MgBeHfS4 (space group Pnma); r²SCAN; shear modulus: 46 GPa; Young's modulus: 118 GPa